HSE gives Br incorporated on the Se sublattice (BrSe) in Ag₃PSe₄ [Pmn2₁] (Wyckoff position 2a (0, 0.81, 0.07)) a trap level Et − Ev (1+/0) of 0.74 eV, a trap depth Ec − Et (1+/0) of 0.67 eV, a trap level Et − Ev (0/1-) of 0.75 eV and a trap depth Ec − Et (0/1-) of 0.66 eV.
HSE gives interstitial S (Sᵢ) in Ca₅S₆Sr [C2/m] a trap level Et − Ev (1+/0) of 0.35 eV and a trap depth Ec − Et (1+/0) of 3.08 eV.
r²SCAN+rVV10 with HSE06 band edges gives F on Se's site in Zn3Te2Se [Cc] a trap level Et − Ev (1+/1-) of 1.35 eV and a trap depth Ec − Et (1+/1-) of 0.87 eV.
HSE predicts that interstitial H (Hᵢ) in ordered MgSe₀.₅S₀.₅ [R3̄m] has a trap level Et − Ev (1+/1-) of 2.11 eV and a trap depth Ec − Et (1+/1-) of 0.79 eV.
DD-RSH-CAM predicts that interstitial H in Mg5CdS6 [C2/m] has a trap level Et − Ev (1+/1-) of 2.91 eV and a trap depth Ec − Et (1+/1-) of 0.77 eV.
HSE gives interstitial O (Oᵢ) in corundum-type Mg₄Nb₂O₉ a trap level Et − Ev (0/2-) of 3.02 eV and a trap depth Ec − Et (0/2-) of 2.25 eV.
r²SCAN+rVV10 with HSE06 band edges gives antisite As on the Ga sublattice (AsGa) in ordered GaSb₀.₂₅As₀.₇₅ [P4̄3m] (remark: further charges may be stable) a trap level Et − Ev (2+/1+) of 0.10 eV, a trap depth Ec − Et (2+/1+) of 0.73 eV, a trap level Et − Ev (1+/0) of 0.44 eV and a trap depth Ec − Et (1+/0) of 0.38 eV.
HSE gives In on Hf's site next to interstitial Cu in monoclinic HfO2 [P21/c] a trap level Et − Ev (2+/1+) of 0.85 eV, a trap depth Ec − Et (2+/1+) of 4.84 eV, a trap level Et − Ev (1+/0) of 2.78 eV and a trap depth Ec − Et (1+/0) of 2.90 eV.
r²SCAN with HSE06 band edges gives O incorporated on the N sublattice (ON) in γ-N₄Si₃ a trap level Et − Ev (1+/1-) of 4.49 eV and a trap depth Ec − Et (1+/1-) of 0.26 eV.
DD-RSH-CAM gives F incorporated on the Se sublattice (FSe) in wurtzite MgSe [P6₃mc] a trap level Et − Ev (1+/0) of 3.62 eV, a trap depth Ec − Et (1+/0) of 1.01 eV, a trap level Et − Ev (0/1-) of 3.89 eV and a trap depth Ec − Et (0/1-) of 0.74 eV.
r²SCAN with HSE06 band edges predicts that Cl incorporated on the S sublattice (ClS) in S₃Sc₂ [C2/m] (on the 4i (0.26, 0, 0.76) site) has a trap level Et − Ev (1+/0) of 1.90 eV and a trap depth Ec − Et (1+/0) of 0.01 eV.
HSE predicts that interstitial Co (Coᵢ) in 2H-MoS₂ (remark: further charges may be stable) has a trap level Et − Ev (1+/0) of 1.19 eV, a trap depth Ec − Et (1+/0) of 0.26 eV, a trap level Et − Ev (0/1-) of 1.32 eV and a trap depth Ec − Et (0/1-) of 0.13 eV.
r²SCAN with HSE06 band edges gives Nd incorporated on the Zn sublattice (NdZn) in rutile-type F₂Zn (remark: 4f levels left out) a trap level Et − Ev (1+/0) of 6.04 eV, a trap depth Ec − Et (1+/0) of 0.11 eV, a trap level Et − Ev (0/1-) of 6.07 eV and a trap depth Ec − Et (0/1-) of 0.09 eV.
DD-RSH-CAM predicts that an O vacancy (VO) in schafarzikite-type MgO₄Sb₂ (site multiplicity 8, Wyckoff letter h, frac. coords 0.13 0.4 0) (remark: further charges may be stable) has a trap level Et − Ev (2+/0) of 2.56 eV and a trap depth Ec − Et (2+/0) of 1.70 eV.
r²SCAN with HSE06 band edges gives antisite Se on the B sublattice (SeB) in BCuSe₂ [Pna2₁] a trap level Et − Ev (1+/0) of 0.50 eV, a trap depth Ec − Et (1+/0) of 2.11 eV, a trap level Et − Ev (0/1-) of 0.84 eV, a trap depth Ec − Et (0/1-) of 1.76 eV, a trap level Et − Ev (1-/2-) of 1.86 eV and a trap depth Ec − Et (1-/2-) of 0.75 eV.
r²SCAN+rVV10 with HSE06 band edges gives Sb incorporated on the Te sublattice (SbTe) in Ga₂Te₃ [Cc] (Wyckoff position 4a (0.17, 0.08, 0.39)) a trap level Et − Ev (0/1-) of 0.03 eV and a trap depth Ec − Et (0/1-) of 1.32 eV.
r²SCAN with HSE06 band edges predicts that Li incorporated on the Ca sublattice (LiCa) in double perovskite Ca₂O₆SbSc (remark: further charges may be stable) has a trap level Et − Ev (0/1-) of 1.14 eV and a trap depth Ec − Et (0/1-) of 4.64 eV.
HSE gives the O-Mg pair (ON–MgAl) in AlN a trap level Et − Ev (1+/0) of 0.10 eV and a trap depth Ec − Et (1+/0) of 5.50 eV.
r²SCAN+rVV10 with HSE06 band edges gives Sn incorporated on the Sb sublattice (SnSb) in LaSb₃Te₆ [P2₁/m] (on the 2e position, fractional coordinates 0.61, 0.25, 0.14) a trap level Et − Ev (0/1-) of 0.01 eV and a trap depth Ec − Et (0/1-) of 0.83 eV.
HSE predicts that antisite Ac on the Zr sublattice (AcZr) in Ac₂Cs₂Se₆Zr [C2/m] (remark: further charges may be stable) has a trap level Et − Ev (1+/1-) of 0.10 eV and a trap depth Ec − Et (1+/1-) of 2.59 eV.
HSE gives Ho incorporated on the Au sublattice (HoAu) in AuPS₄ [P1̄] (site multiplicity 1, Wyckoff letter h, frac. coords 0.5 0.5 0.5) (remark: 4f levels left out) a trap level Et − Ev (1+/0) of 0.07 eV, a trap depth Ec − Et (1+/0) of 1.80 eV, a trap level Et − Ev (0/1-) of 1.69 eV, a trap depth Ec − Et (0/1-) of 0.18 eV, a trap level Et − Ev (1-/2-) of 1.84 eV and a trap depth Ec − Et (1-/2-) of 0.02 eV.
HSE predicts that antisite Mg on the K sublattice (MgK) in H₄K₂Mg [I4/mmm] has a trap level Et − Ev (1+/0) of 3.35 eV, a trap depth Ec − Et (1+/0) of 1.16 eV, a trap level Et − Ev (0/1-) of 3.47 eV and a trap depth Ec − Et (0/1-) of 1.04 eV.
r²SCAN+rVV10 with HSE06 band edges predicts that antisite Cu on the Ta sublattice (CuTa) in CuRb₂Se₄Ta [Fddd] has a trap level Et − Ev (1+/0) of 0.47 eV, a trap depth Ec − Et (1+/0) of 2.44 eV, a trap level Et − Ev (1-/2-) of 2.12 eV and a trap depth Ec − Et (1-/2-) of 0.79 eV.
HSE gives interstitial H (Hᵢ) in chalcopyrite As₂SiZn a trap level Et − Ev (1+/1-) of 0.87 eV and a trap depth Ec − Et (1+/1-) of 0.90 eV.
r²SCAN+rVV10 with HSE06 band edges predicts that interstitial Ga (Gaᵢ) in chalcopyrite AgGaTe₂ has a trap level Et − Ev (1+/0) of 1.24 eV and a trap depth Ec − Et (1+/0) of 0.01 eV.
HSE predicts that the Y-N pair (YZr–NO) in O₄SiZr [I4₁/amd] (remark: N_O–Y_Zr(+4) may not be converged; the host may rearrange around N_O–Y_Zr(+1); the host may rearrange around N_O–Y_Zr(+4)) has a trap level Et − Ev (4+/1+) of 1.37 eV and a trap depth Ec − Et (4+/1+) of 5.08 eV.
DD-RSH-CAM predicts that N incorporated on the Ge sublattice (NGe) in ordered Ge₀.₂₅Si₀.₇₅ [P4̄m2] has a trap level Et − Ev (1+/0) of 0.26 eV, a trap depth Ec − Et (1+/0) of 0.63 eV, a trap level Et − Ev (0/1-) of 0.78 eV and a trap depth Ec − Et (0/1-) of 0.11 eV.
DD-RSH-CAM predicts that interstitial Li (Liᵢ) in Li₈N₂Se [I4₁md] has a trap level Et − Ev (1+/0) of 3.72 eV and a trap depth Ec − Et (1+/0) of 0.01 eV.
HSE gives Cr incorporated on the Mg sublattice (CrMg) in H₆MgSr₂ [P3̄m1] a trap level Et − Ev (4+/1+) of 0.98 eV, a trap depth Ec − Et (4+/1+) of 2.74 eV, a trap level Et − Ev (1+/0) of 2.48 eV, a trap depth Ec − Et (1+/0) of 1.24 eV, a trap level Et − Ev (0/1-) of 3.25 eV and a trap depth Ec − Et (0/1-) of 0.47 eV.
HSE predicts that Ti on Ta's site in AlTaO4 [Pbcn] (remark: further charges may be stable) has a trap level Et − Ev (1+/0) of 0.04 eV, a trap depth Ec − Et (1+/0) of 4.92 eV, a trap level Et − Ev (0/1-) of 0.87 eV, a trap depth Ec − Et (0/1-) of 4.09 eV, a trap level Et − Ev (1-/2-) of 4.29 eV and a trap depth Ec − Et (1-/2-) of 0.67 eV.
HSE gives interstitial H (Hᵢ) in AgAuSe₃Te [P2₁/m] a trap level Et − Ev (1+/0) of 0.20 eV and a trap depth Ec − Et (1+/0) of 0.02 eV.
HSE gives interstitial Te in CdBeTe2 [I-42d] a trap level Et − Ev (2+/1+) of 0.11 eV, a trap depth Ec − Et (2+/1+) of 2.62 eV, a trap level Et − Ev (1+/0) of 0.33 eV, a trap depth Ec − Et (1+/0) of 2.41 eV, a trap level Et − Ev (0/1-) of 2.46 eV and a trap depth Ec − Et (0/1-) of 0.28 eV.